Ca2PdAu (Amm2)
functional: rev-vdW-DF2
D(E) averaged from about 0.2 eV below to about 0.2 eV above E_F: 0.412 states/eV per atom
average band velocity magnitude at E_F: 5.625 10⁵ m/s

LiYSTe (P3m1)
functional: LDA+SOC
hole effective mass (harmonic mean over directions): 0.315 m_0

GeIBr (C2/m)
functional: r2SCAN+rVV10
remark: without LO-TO splitting
highest-frequency Γ mode without LO–TO splitting: 189 1/cm

N4TiY3 (Cmmm)
functional: HSE06
remark: doubtful: it includes the strain energy of another functional's geometry
enthalpy of formation: -1.7 eV/atom

cesium niobate (P4mm)
functional: HSE06
calculated VBM–CBM gap: 3.1 eV

Ni3CuAl2 (P4/mmm)
functional: PBEsol
volume: 11 Å³/atom

CdSe4Zn3 (P-4m2)
functional: LDA
lowest ω_opt(Γ) (< 0 if imaginary): 43.19 1/cm

GeRuSi (P-62m)
functional: PET-OMat-S (machine-learned potential)
remark: without LO-TO splitting
highest-frequency Γ mode without LO–TO splitting: 375 1/cm